Calculated properties

Task: estimate the rev-vdW-DF2 result for subsurface interstitial N under the Ni/Si-terminated NiSi(010) surface (axes b < a < c, the most weakly bound atom of an adsorbed layer of 10.4 N atoms/nm² (6 per cell), with the others left on the surface, most stable site 2.15 to 4.3 Å deep) (remark: this method missed its lab check on pure metals).
Answer: energy relative to N on the surface 1.36 eV

Task: estimate the rev-vdW-DF2 result for subsurface interstitial N under the Si-terminated IrSi(011) surface (axes b < a < c, the most weakly bound atom of an adsorbed layer of 5.1 N atoms/nm² (4 per cell), with the others left on the surface, most stable site up to 2.15 Å deep) (remark: this method missed its lab check on pure metals; the layer reconstructs the surface, and other reconstructions may be lower; a whole plane shifted sideways, so it may depend on the slab's size; metastable, as a structure with another adatom moved lies lower; reference state: metastable, as a structure with two adatoms bonded lies lower).
Answer: energy relative to N on the surface 1.02 eV